DFT results

The reaction HfCp(OMe)3 → C8H13HfO3* + H* (by C-H scission; HfCp(OMe)3 = (cyclopentadienyl)trimethoxohafnium) at a full inhibitor layer of bis(dimethylamino)dimethylsilane (bound by SiMe2(NMe2)2 → SiC6H17N2* + ½ H2; 1.9 per nm²) on bare Ru(0001) (1.57 nm² cell) was studied in optB88-vdW//r2SCAN+rVV10 (remark: not checked against measurements; an unconfirmed saddle), where its transition-state energy relative to the separated reactants equals 0.27 eV, its activation barrier from the adsorbed state equals 1.18 eV and its change in transition-state energy due to the inhibitor (inhibited − uninhibited, most favorable site on each) equals 2.09 eV.